We ran PBE on TiHfCN in R3m and found that its lattice constant a is 3.156 Å, its length of lattice vector c is 15.41 Å, its crystal density is 9.456 g cm⁻³, its mean nearest-neighbor separation is 2.209 Å and its shortest interatomic distance d_min is 2.179 Å.
When Al2AsSb in P3m1 is calculated with PBEsol, the lattice constant a is 4.176 Å and the length of lattice vector c is 6.889 Å.
We ran PBE on a slab model of the (10-10) surface of RhBi (about 7 Å thick) and found that its lattice constant a is 4.174 Å, its unit-cell parameter b is 5.719 Å, its mean nearest-neighbor separation is 2.726 Å and its distance between the outermost atomic planes is 5.776 Å.
When Ga2Al2As3Sb in R3m, #160 is calculated with PBE, the lattice constant a is 4.156 Å and the length of lattice vector c is 40.69 Å.